formula & symmetry & functional & result & measured \\
\hline
Rb$_6$OBr$_4$ & #167 & TDDFT on the F centre (PBE0, in an embedded cluster) & band-averaged optical absorption energy of the F centre calculated with TD-DFT 2.01 eV; photon energy hν of the lowest F-centre band component (TDDFT) 1.812 eV; F-centre absorption band splitting by time-dependent density functional theory 0.45 eV & - \\
BeNaAs & #194 & r2SCAN+rVV10 & crystallographic density D$_x$ 3.23 g/cc; energy relative to competing phases -116 meV/atom; cohesive energy 3.23 eV per atom & density = 3.16 g/cm³ (Ni2In type, directly measured density) \\
BiNb$_3$ & #223 & r2SCAN & calculated energy gap 0.00 eV & band gap = 0 eV (A15, a metal, no gap) \\
SbO$_5$As & #19 & HSE06 & calculated direct band gap 3.96 eV; bandgap calculated with spin–orbit coupling (SOC) 3.94 eV & - \\
Cu2ZnSiSe2S2 & P1 & r2SCAN & minimum directional electron effective mass 0.20 m_e; largest principal value of the conduction-band effective mass tensor 0.21 m_e; splitting between the lowest and next conduction bands at the conduction band minimum 0.58 eV; minimum interband spacing to the next-higher band over near-edge electron states 0.50 eV; energy of the lowest opposite-spin conduction state above the conduction band minimum 0.00 eV; hole effective mass in the lightest direction 0.40 m_e & - \\
Zr$_3$Ca$_2$O$_8$ & #12 & r2SCAN & r2SCAN-calculated ε$_{inf}$ 3.73 & - \\
scheelite strontium tungstate & #88 & HSE06 (on a learned potential's structures, which DFT didn't relax again where its forces were small, with any size correction from that potential's own relaxations, and in HSE06's lattice) & HSE06 diffusion barrier for interstitial copper along the most favourable path 0.89 eV & - \\
WYN$_2$ & #12 & r2SCAN & shear modulus 151 GPa; Young's modulus (Y) 379 GPa & - \\
MgAl$_2$S$_4$ (magnesium thioaluminate) & #166 & r2SCAN+rVV10 & net magnetization 0.00 Bohr magnetons per atom & - \\
Sc4C3 & I-43d & r2SCAN & crystallographic density D$_x$ 3.84 g/cc; cohesive energy 6.21 eV per atom & - \\
Nb$_3$TaC$_4$ & #65 & r2SCAN & ΔH$_f$ -0.65 eV per atom & - \\
Sn$_2$Te$_2$Se & #62 & HSEsol & net magnetization 0.00 Bohr magnetons per atom & - \\